1. CsFeCr2O8 in P-3: r2SCAN+U energy above the convex hull 0.0 meV atom⁻¹, mass density 3.49 g/cm3
2. C7H13N5 in #2: HSE06 theoretical E_g 6.90 eV
3. lanthanum fluoride selenide in #194: r²SCAN hole effective mass m_h* in the (001) plane 1.3 m0, c-axis hole effective mass 0.98 m0
4. Ni3Cr2Ti(PO4)6 in #146: HSE06 largest absolute integrated magnetization in any Cr atomic sphere 2.52 μB, largest absolute integrated magnetization in any Ni atomic sphere 1.86 μB, largest absolute integrated magnetization in any O atomic sphere 0.20 μB
5. CrPd6Te in #123: r²SCAN orbital-resolved DOS at E_F for Cr 3d (eV⁻¹ per Cr atom) 1.67, orbital-resolved DOS at E_F for Pd 4d (eV⁻¹ per Pd atom) 0.81, orbital-resolved DOS at E_F for Te 5s (eV⁻¹ per Te atom) 0.053, orbital-resolved DOS at E_F for Te 5p (eV⁻¹ per Te atom) 0.71
6. Y2Mg3Ag4 in #164: r²SCAN average volume per atom 21.4 Å³/atom
7. Fe2GeP in #14: r²SCAN 3d-projected electron count per Fe site in the occupied bands 7.0, Fe 3d-band center vs. E_F (occupied states) -2.34 eV, 4s-projected electron count per Ge site in the occupied bands 1.5, Ge 4s-band center vs. E_F (occupied states) -8.97 eV, 4p-projected electron count per Ge site in the occupied bands 2.9, Ge 4p-band center vs. E_F (occupied states) -3.82 eV
8. lead telluride in #63: r2SCAN+rVV10 average volume of lead atoms by Bader partitioning 28.2 Å^3, average volume of tellurium atoms by Bader partitioning 39.4 Å^3
9. Ca2Pd3 in Immm: r²SCAN ΔH_f -0.69 eV per atom
10. Mg6MnVO8 in #123: r2SCAN+U magnitude of the V quadrupole coupling constant 0.616 MHz, position of the highest-frequency peak in the vanadium NQR spectrum 0.119 MHz
11. Bi2Se4Cl7 in #2: r2SCAN+rVV10 theoretical E_g 1.11 eV
12. ScHf2NiCu2Al3 in #38: r²SCAN total DOS at the Fermi energy calculated with SOC 0.51 per eV per atom, cohesive energy with SOC 4.89 eV per atom
13. YNi4Zn in #216: r²SCAN average volume per atom 13.4 Å³/atom
14. Na2Pd2NpS4 in #12: r²SCAN net magnetic moment μ 0.00 μB per atom
15. ordered ScAs0.5P0.5 in #123: r²SCAN ε′(633 nm) 8.3, ε_2 at 633 nm 14
16. CoIn2TeO8 in Cmmm: HSE06 theoretical E_g 0.39 eV
17. La6Ge2PN in P21/c: r2SCAN+rVV10 volume magnetization μ_0M 0.16 T, P(E_F) 48 %
18. Mn3Pd4Ge in #139: r2SCAN + spin-orbit coupling m_orb(Pd) for M ∥ c 0.006 μB, palladium orbital moment m_orb for S ∥ a 0.006 μB
19. Na2MnU2(C2O4)6·4H2O in #2: r2SCAN+U shifted to the HSE06 gap threshold energy for direct absorption of 1 per micrometer 3.45 eV, theoretical onset energy in excess of the band gap E_g 0.36 eV, threshold energy for direct absorption of 10 per micrometer 5.70 eV, direct absorption coefficient at 589 nm 0.00 per μm, η_max of an ideal 0.5 μm thick solar cell (direct transitions only) 1.7 %
20. SrPb2P2 in #166: r2SCAN+rVV10 electron effective mass in the ab plane 0.13 m0, electron m* (∥ c) 0.47 m0
21. Y2RhSi in #38: r²SCAN 450 nm reflectance 50 %, 550 nm reflectance 58 %, 633 nm reflectance 57 %, 650 nm reflectance 58 %
22. SrCaNi3 in P3m1: r2SCAN+rVV10 d(log moment)/d(log volume) 2.02, bulk modulus under hydrostatic loading 39.0 GPa
23. FeCo6 in #166: r²SCAN 3d-projected electron count per Fe site in the occupied bands 6.7, Fe 3d-band center vs. E_F (occupied states) -3.27 eV, 3d-projected electron count per Co site in the occupied bands 7.7, Co 3d-band center vs. E_F (occupied states) -3.23 eV
24. KCeSe2 in #166: r2SCAN+rVV10 shifted to the HSE06 gap refractive index at 589 nm (E ⊥ c) 2.18, c-axis refractive index at 589 nm 2.05
25. AgZn6Al2 in #12: r²SCAN ΔH_f 0.02 eV per atom
26. Pd6Cu5Zn in #65: r²SCAN 4d-projected electron count per Pd site in the occupied bands 9.5, Pd 4d-band center vs. E_F (occupied states) -2.57 eV, 3d-projected electron count per Cu site in the occupied bands 9.8, Cu 3d-band center vs. E_F (occupied states) -2.02 eV, 3d-projected electron count per Zn site in the occupied bands 10, Zn 3d-band center vs. E_F (occupied states) -6.96 eV
27. NdRh3Si2 in #74: r²SCAN ΔH_f -1.11 eV per atom
28. La3Rh in Cmcm: r²SCAN nearest-neighbour La–Rh distance 2.93 angstrom
29. Mg4NiIn in Immm: r²SCAN average volume per atom 20.1 Å³/atom
30. BaAgP in #198: r2SCAN+rVV10 5p-projected electron count per Ba site in the occupied bands 6.0, barycentre of the filled part of the Ba 5p band referenced to the valence band edge E_v -13.40 eV, 4d-projected electron count per Ag site in the occupied bands 9.8, barycentre of the filled part of the Ag 4d band referenced to the valence band edge E_v -4.63 eV, 3p-projected electron count per P site in the occupied bands 4.6, barycentre of the filled part of the P 3p band referenced to the valence band edge E_v -2.10 eV
31. Li6FeBr8 in #139: r2SCAN+U largest sphere-integrated spin magnetic moment 3.65 μB
32. swedenborgite (NaBe4SbO7), 121Sb Mössbauer spectrum: r²SCAN isomeric shift of Sb referred to InSb 8.88 mm/s, Sb quadrupole coupling constant 0.12 mm/s, EFG V_zz (Sb) -0.29 ×10²¹ V/m², electric field gradient asymmetry η at the antimony nucleus 0.00